DFT results

[r²SCAN with half a core hole] amorphous Ga2O3, mean spectrum of 8 random O atoms, defect-free, quenched sample 2, 1 eV broadening, energy scale calibrated to ZnO's measured peak (remark: such values missed their lab check; a learned potential made the glass): O K-edge absorption onset at a cross section of 0.25 Mb = 532.98 eV, spectral centroid E_c of the oxygen K-edge absorption in the range 528 to 548 eV = 539.38 eV, X-ray absorption peak energy E_p (O K edge, 1st of 2 peaks) = 535.4 eV, hν at the 2nd of 2 O K-edge absorption maxima = 538.5 eV
[LAK with a full core hole on r²SCAN geometries] amorphous form of InGaZnO4, O atom (neighbours Ga at 1.82 Å (which has 4 O), Zn at 1.91 Å (4 O), In at 2.27 Å (6 O); 1.47 Å from the defect) at an O vacancy (charge +2; the missing O was bonded to 1 In and 2 Ga; nearest metals Ga at 1.9 Å, Ga at 2.2 Å, In at 2.3 Å, Zn at 2.8 Å and Zn at 2.9 Å), 1 eV broadening, energy scale calibrated to ZnO's measured peak (remark: such values missed their lab check; a learned potential made the glass): O K-edge absorption onset at a cross section of 0.25 Mb = 531.73 eV, spectral centroid E_c of the oxygen K-edge absorption in the range 528 to 548 eV = 538.33 eV, X-ray absorption peak energy E_p (O K edge, 1st of 3 peaks) = 534.1 eV, hν at the 2nd of 3 O K-edge absorption maxima = 537.2 eV, energy of the 3rd of 3 peaks in the O K-edge XAS spectrum = 540.5 eV
[r²SCAN with a full core hole] amorphous In-Ga-Zn oxide (In:Ga:Zn = 1:1:4), O atom (neighbours Ga at 1.84 Å (which has 4 O), Zn at 1.92 Å (5 O), Zn at 1.95 Å (4 O)), defect-free, quenched sample 3, 1 eV broadening, energy scale calibrated to ZnO's measured peak (remark: such values missed their lab check; a learned potential made the glass): O K-edge absorption onset at a cross section of 0.25 Mb = 531.91 eV, spectral centroid E_c of the oxygen K-edge absorption in the range 528 to 548 eV = 538.78 eV, X-ray absorption peak energy E_p (O K edge, 1st of 3 peaks) = 534.6 eV, hν at the 2nd of 3 O K-edge absorption maxima = 537.5 eV, energy of the 3rd of 3 peaks in the O K-edge XAS spectrum = 545.2 eV
[r²SCAN with a full core hole] amorphous In-Ga-Zn-O (In:Ga:Zn = 3:1:2), O atom (neighbours In at 2.05 Å (which has 5 O), In at 2.08 Å (5 O), In at 2.31 Å (6 O), In at 2.56 Å (6 O)), defect-free, quenched sample 3, 1 eV broadening, energy scale calibrated to ZnO's measured peak (remark: such values missed their lab check; a learned potential made the glass): O K-edge absorption onset at a cross section of 0.25 Mb = 531.49 eV, spectral centroid E_c of the oxygen K-edge absorption in the range 528 to 548 eV = 538.23 eV, X-ray absorption peak energy E_p (O K edge, 1st of 3 peaks) = 533.1 eV, hν at the 2nd of 3 O K-edge absorption maxima = 537.0 eV, energy of the 3rd of 3 peaks in the O K-edge XAS spectrum = 545.2 eV
[LAK with a full core hole on r²SCAN geometries] amorphous In-Ga-Zn-O (In:Ga:Zn = 2:2:1), O atom (neighbours Ga at 1.88 Å (which has 4 O), Zn at 1.96 Å (4 O), In at 2.06 Å (6 O)), defect-free, quenched sample 4, 1 eV broadening, energy scale calibrated to ZnO's measured peak (remark: such values missed their lab check; a learned potential made the glass): O K-edge absorption onset at a cross section of 0.25 Mb = 531.44 eV, spectral centroid E_c of the oxygen K-edge absorption in the range 528 to 548 eV = 538.41 eV, X-ray absorption peak energy E_p (O K edge, 1st of 4 peaks) = 534.5 eV, hν at the 2nd of 4 O K-edge absorption maxima = 536.4 eV, energy of the 3rd of 4 peaks in the O K-edge XAS spectrum = 539.6 eV, location of the 4th of 4 maxima in the O K-edge absorption cross-section = 545.7 eV
[r²SCAN with half a core hole] amorphous In-Ga-O with In:Ga = 1:1, O atom (neighbours Ga at 1.92 Å (which has 4 O), Ga at 2.09 Å (5 O), In at 2.25 Å (6 O), In at 2.28 Å (6 O)), defect-free, quenched sample 1, 1 eV broadening, energy scale calibrated to ZnO's measured peak (remark: such values missed their lab check; a learned potential made the glass): O K-edge absorption onset at a cross section of 0.25 Mb = 532.40 eV, spectral centroid E_c of the oxygen K-edge absorption in the range 528 to 548 eV = 538.54 eV, X-ray absorption peak energy E_p (O K edge, 1st of 3 peaks) = 534.0 eV, hν at the 2nd of 3 O K-edge absorption maxima = 537.2 eV, energy of the 3rd of 3 peaks in the O K-edge XAS spectrum = 539.0 eV
[r²SCAN with half a core hole] amorphous In-Ga-Zn-O (In:Ga:Zn = 4:1:1), O atom (neighbours In at 2.12 Å (which has 5 O), In at 2.15 Å (5 O), In at 2.17 Å (5 O), In at 2.20 Å (5 O)), defect-free, quenched sample 1, 1 eV broadening, energy scale calibrated to ZnO's measured peak (remark: such values missed their lab check; a learned potential made the glass): O K-edge absorption onset at a cross section of 0.25 Mb = 531.63 eV, spectral centroid E_c of the oxygen K-edge absorption in the range 528 to 548 eV = 538.69 eV, X-ray absorption peak energy E_p (O K edge, 1st of 2 peaks) = 533.7 eV, hν at the 2nd of 2 O K-edge absorption maxima = 539.8 eV
[LAK with a full core hole on r²SCAN geometries] amorphous In-Ga-Zn-O (In:Ga:Zn = 1:3:6), O atom (neighbours Ga at 1.85 Å (which has 4 O), Ga at 1.85 Å (4 O), Zn at 2.02 Å (3 O); 3.46 Å from the defect) at an O vacancy (charge 0; the missing O was bonded to 1 Ga and 2 Zn; nearest metals Ga at 1.5 Å, Zn at 1.6 Å, Zn at 2.6 Å, Ga at 2.9 Å and Zn at 3.7 Å), 1 eV broadening, energy scale calibrated to ZnO's measured peak (remark: such values missed their lab check; a learned potential made the glass; includes a lasting rearrangement of the glass): O K-edge absorption onset at a cross section of 0.25 Mb = 532.30 eV, spectral centroid E_c of the oxygen K-edge absorption in the range 528 to 548 eV = 538.77 eV, X-ray absorption peak energy E_p (O K edge, 1st of 3 peaks) = 534.5 eV, hν at the 2nd of 3 O K-edge absorption maxima = 537.3 eV, energy of the 3rd of 3 peaks in the O K-edge XAS spectrum = 547.1 eV
[LAK with a full core hole on r²SCAN geometries] amorphous In-Ga-Zn-O (In:Ga:Zn = 3:1:1), O atom (neighbours In at 2.10 Å (which has 5 O), In at 2.12 Å (6 O), In at 2.12 Å (5 O); 2.23 Å from the defect) at an O vacancy (charge +2; the missing O was bonded to 3 In; nearest metals In at 2.2 Å, In at 2.2 Å, In at 2.7 Å, In at 3.4 Å and In at 3.6 Å), 1 eV broadening, energy scale calibrated to ZnO's measured peak (remark: such values missed their lab check; a learned potential made the glass; includes a lasting rearrangement of the glass): O K-edge absorption onset at a cross section of 0.25 Mb = 531.36 eV, spectral centroid E_c of the oxygen K-edge absorption in the range 528 to 548 eV = 538.01 eV, X-ray absorption peak energy E_p (O K edge, 1st of 2 peaks) = 532.7 eV, hν at the 2nd of 2 O K-edge absorption maxima = 539.7 eV
[r²SCAN with a full core hole] amorphous form of In2O3, O atom (of a hydroxyl; neighbours In at 2.17 Å (which has 6 O), In at 2.35 Å (6 O); H at 0.995 Å; 0.99 Å from the defect) at interstitial H (charge +1; as a hydroxyl; nearest metals In at 2.4 Å, In at 2.4 Å, In at 2.8 Å, In at 2.9 Å and In at 3.3 Å), 1 eV broadening, energy scale calibrated to ZnO's measured peak (remark: such values missed their lab check; a learned potential made the glass): O K-edge absorption onset at a cross section of 0.25 Mb = 532.54 eV, spectral centroid E_c of the oxygen K-edge absorption in the range 528 to 548 eV = 539.12 eV, X-ray absorption peak energy E_p (O K edge, 1st of 4 peaks) = 534.0 eV, hν at the 2nd of 4 O K-edge absorption maxima = 537.2 eV, energy of the 3rd of 4 peaks in the O K-edge XAS spectrum = 538.7 eV, location of the 4th of 4 maxima in the O K-edge absorption cross-section = 545.4 eV
[r²SCAN with a full core hole] amorphous In-Ga-Zn-O (In:Ga:Zn = 2:1:2), O atom (neighbours Ga at 1.79 Å (which has 4 O), Ga at 1.88 Å (3 O), Zn at 2.03 Å (6 O); 2.68 Å from the defect) at an O vacancy (charge 0; the missing O was bonded to 1 In and 2 Ga; nearest metals Ga at 1.2 Å, In at 1.9 Å, Ga at 2.1 Å, Ga at 3.3 Å and Zn at 3.4 Å), 1 eV broadening, energy scale calibrated to ZnO's measured peak (remark: such values missed their lab check; a learned potential made the glass; it may ionize in a larger cell): O K-edge absorption onset at a cross section of 0.25 Mb = 532.40 eV, spectral centroid E_c of the oxygen K-edge absorption in the range 528 to 548 eV = 538.78 eV, X-ray absorption peak energy E_p (O K edge, 1st of 3 peaks) = 535.4 eV, hν at the 2nd of 3 O K-edge absorption maxima = 537.6 eV, energy of the 3rd of 3 peaks in the O K-edge XAS spectrum = 543.0 eV
[r²SCAN with half a core hole] amorphous In-Ga-Zn-O (In:Ga:Zn = 5:1:3), O atom (of a hydroxyl; neighbours Zn at 2.03 Å (which has 4 O), In at 2.36 Å (6 O), In at 2.39 Å (6 O); H at 0.969 Å; 0.97 Å from the defect) at interstitial H (charge +1; as a hydroxyl; nearest metals Zn at 2.4 Å, In at 2.7 Å, Ga at 2.8 Å, In at 2.8 Å and Zn at 3.0 Å), 1 eV broadening, energy scale calibrated to ZnO's measured peak (remark: such values missed their lab check; a learned potential made the glass): O K-edge absorption onset at a cross section of 0.25 Mb = 533.43 eV, spectral centroid E_c of the oxygen K-edge absorption in the range 528 to 548 eV = 539.49 eV, X-ray absorption peak energy E_p (O K edge, 1st of 2 peaks) = 537.1 eV, hν at the 2nd of 2 O K-edge absorption maxima = 539.5 eV
[r²SCAN with a full core hole] amorphous In-Ga-Zn-O (In:Ga:Zn = 4:2:3), O atom (neighbours Ga at 1.82 Å (which has 4 O), Zn at 2.01 Å (5 O), In at 2.03 Å (5 O)), defect-free, quenched sample 4, 1 eV broadening, energy scale calibrated to ZnO's measured peak (remark: such values missed their lab check; a learned potential made the glass): O K-edge absorption onset at a cross section of 0.25 Mb = 531.62 eV, spectral centroid E_c of the oxygen K-edge absorption in the range 528 to 548 eV = 538.64 eV, X-ray absorption peak energy E_p (O K edge, 1st of 2 peaks) = 534.8 eV, hν at the 2nd of 2 O K-edge absorption maxima = 542.6 eV
[r²SCAN with a full core hole] amorphous In-Ga-Zn-O (In:Ga:Zn = 1:2:1), O atom (neighbours Ga at 1.81 Å (which has 4 O), Ga at 1.92 Å (5 O), In at 2.19 Å (6 O); 1.67 Å from the defect) at an O vacancy (charge +2; the missing O was bonded to 3 Ga; nearest metals Ga at 2.0 Å, Ga at 2.1 Å, Ga at 2.2 Å, Zn at 2.7 Å and Zn at 3.1 Å), 1 eV broadening, energy scale calibrated to ZnO's measured peak (remark: such values missed their lab check; a learned potential made the glass): O K-edge absorption onset at a cross section of 0.25 Mb = 532.38 eV, spectral centroid E_c of the oxygen K-edge absorption in the range 528 to 548 eV = 538.58 eV, X-ray absorption peak energy E_p (O K edge, 1st of 3 peaks) = 534.0 eV, hν at the 2nd of 3 O K-edge absorption maxima = 540.3 eV, energy of the 3rd of 3 peaks in the O K-edge XAS spectrum = 542.8 eV
[r²SCAN with a full core hole] amorphous In-Ga-Zn-O (In:Ga:Zn = 1:1:2), O atom (neighbours Zn at 1.88 Å (which has 3 O), Zn at 2.09 Å (4 O), In at 2.13 Å (5 O), In at 2.26 Å (6 O); 2.23 Å from the defect) at an O vacancy (charge +2; the missing O was bonded to 1 Ga and 2 Zn; nearest metals Zn at 1.9 Å, Zn at 2.1 Å, Ga at 2.6 Å, Ga at 3.1 Å and Zn at 3.2 Å), 1 eV broadening, energy scale calibrated to ZnO's measured peak (remark: such values missed their lab check; a learned potential made the glass): O K-edge absorption onset at a cross section of 0.25 Mb = 531.49 eV, spectral centroid E_c of the oxygen K-edge absorption in the range 528 to 548 eV = 538.53 eV, X-ray absorption peak energy E_p (O K edge, 1st of 3 peaks) = 532.7 eV, hν at the 2nd of 3 O K-edge absorption maxima = 537.2 eV, energy of the 3rd of 3 peaks in the O K-edge XAS spectrum = 541.9 eV
[r²SCAN with a full core hole] amorphous In-Ga-Zn-O (In:Ga:Zn = 5:1:6), O atom (neighbours Zn at 1.90 Å (which has 4 O), Zn at 1.96 Å (4 O), Zn at 1.98 Å (5 O), Zn at 2.03 Å (4 O)), defect-free, quenched sample 2, 1 eV broadening, energy scale calibrated to ZnO's measured peak (remark: such values missed their lab check; a learned potential made the glass): O K-edge absorption onset at a cross section of 0.25 Mb = 531.81 eV, spectral centroid E_c of the oxygen K-edge absorption in the range 528 to 548 eV = 538.90 eV, X-ray absorption peak energy E_p (O K edge, 1st of 2 peaks) = 534.6 eV, hν at the 2nd of 2 O K-edge absorption maxima = 546.6 eV